DFT results

Calculations on TlCaSeCl (R3m) with r2SCAN+rVV10 yield a CBM effective mass of 1.20 mₑ.
Calculations on BaCdSiSe₄ (Ama2) with r2SCAN+rVV10 yield an electron DOS mass m_de of 0.51 mₑ, a conduction band effective density of states N_c at 300 K of 9.1e+18 per cm³, an energy separation to the next conduction band of 0.74 eV, an effective hole mass of 0.85 mₑ, a valence-band density-of-states effective mass of 1.1 mₑ and a valence band effective density of states N_v at 300 K of 2.7e+19 per cm³.